First-principles data

transition-state theory on r2SCAN+rVV10 (no better than guessing on published processes) run on Si(110), with one H on each top Si atom versus amorphous SiO2 with 4.1 OH per nm², initial uptake of AsH3 with no inhibitor, precursor gas at 10 Pa (remark: this method missed its lab check on sticking probabilities; first steps on ideal surfaces, not a film's selectivity; one patch of a glass that a learned potential made; the limits are for a further step that takes 1 s or no time; the slab has a lower form; this approach missed its lab check on selectivity) finished: lower limit of log10 of the uptake rate on H-terminated Si(110) over that on SiO2 (400 °C) = -0.2, lower limit of log10 of the uptake rate on H-terminated Si(110) over that on SiO2 (500 °C) = -0.2, lower limit of log10 of the uptake rate on H-terminated Si(110) over that on SiO2 (600 °C) = -0.1, upper limit of log10 of the uptake rate on H-terminated Si(110) over that on SiO2 (400 °C) = 3.7, upper limit of log10 of the uptake rate on H-terminated Si(110) over that on SiO2 (500 °C) = 3.2, upper limit of log10 of the uptake rate on H-terminated Si(110) over that on SiO2 (600 °C) = 2.9